* AgNaSn₂I₆ [R3]: SevenNet-0 (machine-learned potential) heat of formation -0.74 eV per atom